Computed values

Q: What does r²SCAN give for MgWIr2 in P4/mmm?
A: The number of electrons in occupied 5d states per W atom is 4.9, the tungsten 5d band centre (filled states only, Fermi level at zero) is -3.40 eV, the number of electrons in occupied 5d states per Ir atom is 8.1 and the iridium 5d band centre (filled states only, Fermi level at zero) is -3.08 eV.